First-principles data

Within r2SCAN+rVV10//rev-vdW-DF2, the reaction CHOH* → COH* + H* on Si-terminated hexagonal MoSi2(10-11) (remark: not checked against measurements) is found to have a reaction energy relative to isolated adsorbed species, without coadsorbate interactions of 0.13 eV. dissociation of adsorbed WOI₄ into WI₄* and O* on Si-terminated t-WSi₂(112) (tetragonal) was studied in rev-vdW-DF2 (remark: this method puts whole depositions too far uphill; the surface itself rearranges), where its reaction energy relative to isolated adsorbed species, without coadsorbate interactions equals -0.15 eV. Within RPBE//rev-vdW-DF2, the reaction Ti(N(CH3)2)2* → Ti(N(CH3)2)* + N(CH3)2* on Si-terminated C54-TiSi2(111) (remark: this method puts whole depositions too far uphill) is found to have a reaction energy relative to isolated adsorbed species, without coadsorbate interactions of -0.09 eV. The etch step (*F)3(*O)2(*OH)HfF → the surface without it + HfF4(g) (HfF4 leaving; once the site has reacted with 4 HF) on clean (001)-oriented slab of monoclinic HfO₂ (periodic surface cell, 1.06 nm² in area) was studied in r2SCAN+rVV10 (remark: not checked against measurements; the surface is metastable, as it has a lower form), where its net reaction energy after product desorption equals 3.83 eV and its desorption energy of the volatile product equals 2.82 eV. the reaction cyclo[CH(SiCl₂)CHCHCHCH]* → (Cp)* + SiCl₂* on Co/Si-terminated CoSi₂(110) was studied in rev-vdW-DF2 (remark: not checked against measurements), where its reaction energy relative to isolated adsorbed species, without coadsorbate interactions equals 0.34 eV. The ligand transfer F* + HCl → Cl* + HF, which hands Cl to a top Ga atom (originally bonded to 5 F) on 5-coordinated surface site of GaF₃ (011̄2) (periodic surface cell, 2.01 nm² in area) was studied in ωB97M-V//r2SCAN+rVV10 (remark: not checked against measurements; the ligand ends on another atom), where its reaction energy at infinite separation of both reactants and products equals -0.26 eV. dissociation of surface-bound cyclo[CH(SiCl₂)CHCHCHCH] into cyclo[CH(SiCl)CHCHCHCH]* and Cl* on Mo₃Si(110) terminated by Si was studied in optB88-vdW//rev-vdW-DF2 (remark: not checked against measurements), where its reaction energy relative to isolated adsorbed species, without coadsorbate interactions equals 0.39 eV. scission of surface-bound Ru(CO)₂ into surface-bound Ru(CO) and CO on Ru(0001) predosed with N to 3.9 atoms/nm² (slab area 1.02 × 10⁻¹⁴ cm² per cell) was studied in optB88-vdW//rev-vdW-DF2 (remark: this method puts whole depositions too far uphill; the search may have missed a lower arrangement of the layer), where its reaction energy relative to isolated adsorbed species, without coadsorbate interactions equals 0.24 eV. the reaction Ti(N(CH3)2)2(NH3)(Cp)* → Ti(N(CH3)2)2(Cp)* + NH3* on N/Ti-terminated TiN(100) was studied in rev-vdW-DF2 (remark: this method puts whole depositions too far uphill), where its reaction energy relative to isolated adsorbed species, without coadsorbate interactions equals -1.19 eV. The reaction O-H* + MoO2Cl2 → O-MoO2Cl* + HCl at a full inhibitor layer of iodoethane (bound by EtI + H* → C2H5* + HI; 4.5 per nm²) on amorphous Al₂O₃ with 7.2 OH per 100 Å² of surface (1.11 nm² of surface per supercell) was studied in rev-vdW-DF2//r2SCAN+rVV10 (remark: not checked against measurements; one patch of a glass that a learned potential made; the separated products may be too high; the slab has a lower form), where its reaction energy including product desorption, relative to the separated reactants equals -0.30 eV. Within r2SCAN+rVV10, the etch step *MoBr + *Br → MoBr2(g) (the Mo is an adatom, and takes Br from the terrace) on Mo(110) with 3.6 Br/nm² on the terrace (periodic surface cell, 1.12 nm² in area) (remark: not checked against measurements; the open-shell product is less sure) is found to have a net reaction energy after product desorption of 5.95 eV and a desorption energy of the volatile product of 5.92 eV. The reaction Si-CH3 + H2 → Si-H + CH4 of one molecule with one Si-CH3 bond in hydrogenated amorphous silicon carbonitride (SiCN:H) with 39% H (modelled as Si36N22C28H54) (at one 1.86 Å bond picked for a low transition state, with the attacked Si bonded to 3 N and 1 C, and the leaving C to 3 H and 1 Si at angles of 109°, 112° and 113° to the bond) was studied in r2SCAN+rVV10 (remark: this method missed its lab check on reaction energies; the glass is a bond-switching model), where its overall reaction energy from the separated molecule and glass to the reacted glass and gaseous by-product (negative if exothermic) equals -0.08 eV. the reaction Rh(MeCp)* + H* → Rh* + MeCpH* on Rh(211) (MeCpH: 1-methylcyclopentadiene) was studied in r2SCAN+rVV10//rev-vdW-DF2 (remark: this method puts whole depositions too far uphill; the slab's lower magnetic state isn't used), where its reaction energy relative to isolated adsorbed species, without coadsorbate interactions equals 0.47 eV. the bond-breaking step that turns adsorbed CH₃NH into adsorbed CH₂NH plus hydrogen adatom on Al/Sc-terminated Al₃Sc(111) was studied in r2SCAN+rVV10//rev-vdW-DF2 (remark: not checked against measurements), where its reaction energy relative to isolated adsorbed species, without coadsorbate interactions equals -0.20 eV. the reaction Rh(CH2CHCH2)(CO)2* + H* → Rh(CO)2* + CH3CHCH2* on Si-terminated MnP-type RhSi(011) (axes b < a < c) was studied in rev-vdW-DF2 (remark: this method puts whole depositions too far uphill), where its reaction energy relative to isolated adsorbed species, without coadsorbate interactions equals -0.45 eV. Within rev-vdW-DF2//r2SCAN+rVV10, the reaction [C2H3O2]* + Ru(C6H6)(chd) → [C2H3O2]Ru(C6H6)* + chd (Ru(C6H6)(chd) = (benzene)(1,3-cyclohexadiene)ruthenium) at a full inhibitor layer of acetic acid (bound by AcOH + OH* → C2H3O2* + H2O; 3.4 per nm²) on amorphous SiO₂ with 4.1 OH per 100 Å² of surface (1.45 nm² of surface per supercell) (remark: not checked against measurements; one patch of a glass that a learned potential made; the slab has a lower form) is found to have a reaction energy including product desorption, relative to the separated reactants of 2.52 eV. Within rev-vdW-DF2 on r2SCAN+rVV10 geometries, the reaction Si-C + HF → Si-F + H-C of one molecule with one Si-C bond in hydrogenated amorphous SiC with 42 atomic percent hydrogen (simulated as Si₄₀C₄₄H₆₀) (at one 1.9 Å bond chosen for a low-lying TS, where the attacked Si has 4 C neighbors and the leaving C has 4 Si, at 84°, 104° and 136° to the bond) (remark: the same calculation in r2SCAN+rVV10 missed its lab check on reaction energies; the glass is a bond-switching model) is found to have a ΔE_r with respect to the isolated gas molecule and the empty glass host (exothermic if < 0) of -0.93 eV. breakdown of CCH₂OH already adsorbed on cobalt (0001) into CH₂C* and OH* was studied in RPBE//rev-vdW-DF2 (remark: not checked against measurements), where its reaction energy relative to isolated adsorbed species, without coadsorbate interactions equals -0.46 eV. Within optB88-vdW//r2SCAN+rVV10, the reaction HfI4 → HfI3* + I* at a full inhibitor layer of acetic acid (bound by AcOH → C2H3O2* + ½ H2; 6.7 per nm²) on bare Cu(111) (1.48 nm² cell) (remark: not checked against measurements; the inhibitors move aside, over an unknown barrier) is found to have an E(adsorbed products) − E(separated reactants) of -1.82 eV. The ligand transfer O* + Hhfac → O-H* + hfac*, which hands hfac to a top Cu atom (originally bonded to 1 O) on bare (111) facet of Cu₂O (periodic surface cell, 1.24 nm² in area) was studied in HSE06-D3(BJ)//r2SCAN+rVV10 (remark: not checked against measurements), where its reaction energy from the separated reactants to the product equals -1.60 eV and its reaction energy (from the separated reactants to the product, in the surface's lowest form found) equals -1.58 eV. the loss of one O atom from adsorbed COOH to the Pt(111) surface, leaving COH* and O* was studied in optB88-vdW//rev-vdW-DF2 (remark: not checked against measurements), where its reaction energy relative to isolated adsorbed species, without coadsorbate interactions equals 0.64 eV. Within RPBE//rev-vdW-DF2, CH₃N(C)CH₂CH₂N(CH)CH₃(a) → CH₃N(C)CH₂CH₂NCH₃(a) + CH(a), NiAl(110), Al/Ni termination (remark: not checked against measurements) is found to have a reaction energy relative to isolated adsorbed species, without coadsorbate interactions of -0.05 eV. Within optB88-vdW//rev-vdW-DF2, the reaction CH₃C(O)CC(CH₃)O* → CH₃CCC(CH₃)O* + O* on Ru/Si-terminated CsCl-type RuSi(110) (remark: not checked against measurements) is found to have a reaction energy relative to isolated adsorbed species, without coadsorbate interactions of 0.05 eV. Within optB88-vdW//r2SCAN+rVV10, the reaction CH3O3S* + H2O → MeSO3H + OH* at a full inhibitor layer of methanesulfonic acid (bound by MeSO3H → CH3SO3* + ½ H2; 6.1 per nm²) on W (110), bare (1.48 nm² of surface per supercell) (remark: r2SCAN+rVV10 missed its lab check on layers' densities and losses) is found to have an E(adsorbed products) − E(separated reactants) of 0.41 eV, a reaction energy including product desorption, relative to the separated reactants of 0.62 eV and an E_des of the gaseous product of 0.21 eV. NiO(acac)(a) → NiO(a) + acac(a) on nickel(111) (acac: acetylacetonate) was studied in rev-vdW-DF2 (remark: this method puts whole depositions too far uphill), where its reaction energy relative to isolated adsorbed species, without coadsorbate interactions equals 0.63 eV. Within rev-vdW-DF2, the reaction HCl* → Cl* + H* on Mo/N-terminated β-Mo2N(001) (remark: not checked against measurements) is found to have a reaction energy relative to isolated adsorbed species, without coadsorbate interactions of -2.00 eV. Within RPBE//rev-vdW-DF2, SiCl₃CH₃* → SiCl₂CH₃* + Cl* on Si-terminated TiSi(210) (b < c < a) (remark: not checked against measurements) is found to have a reaction energy relative to isolated adsorbed species, without coadsorbate interactions of -0.88 eV. the reaction Ta((CH3)3CN)(N(CH3)2)3* → Ta(N(CH3)2)3* + (CH3)3CN* on Al-terminated Al3Ta(110) was studied in r2SCAN+rVV10//rev-vdW-DF2 (remark: this method puts whole depositions too far uphill), where its reaction energy relative to isolated adsorbed species, without coadsorbate interactions equals -0.13 eV. Within optB88-vdW//rev-vdW-DF2, SiCl₃CH₃* -> SiCl₂CH₃* + Cl* on δ-Ni₂Si(100) with Ni termination, in the b < a < c setting (remark: not checked against measurements) is found to have a reaction energy relative to isolated adsorbed species, without coadsorbate interactions of -0.79 eV. *CH₃CH₂CH → *CH₃CH₂C + *H on RuAl(100) (Al-terminated) was studied in r2SCAN+rVV10//rev-vdW-DF2 (remark: not checked against measurements), where its reaction energy relative to isolated adsorbed species, without coadsorbate interactions equals 0.81 eV. CCCCC* → CCC* + C2* on Si-terminated NiSi₂(111) was studied in rev-vdW-DF2 (remark: not checked against measurements), where its reaction energy relative to isolated adsorbed species, without coadsorbate interactions equals 0.53 eV. The reaction GaCl3(g) → GaCl2* + Cl* (dissociative adsorption) at the two atoms of one dimer (bare Ge and bare Ge) on otherwise Cl-covered Ge(001)-2×1 (2.56 nm² cell) was studied in r2SCAN+rVV10 (remark: not checked against measurements), where its reaction energy relative to the separated reactants equals -1.74 eV.